Calculated properties

| Crystal | Symmetry | Theory | Remark | Energy of mixing ΔE_mix (reference states: TiSi₂ and TiGe₂, both in space group Fddd) [meV atom⁻¹] |
|---|---|---|---|---|
| TiSiGe | Fdd2 | TPSS | doubtful: it includes the strain energy of another functional's geometry | 29.55 |